Calculated properties

crystal & case & functional & remark & γ_surf [J/m²] \\
\hline
perovskite InCrO3(001) surface & d_slab = 7.7 Å & r2SCAN+rVV10 & not the ground state & 1.98 \\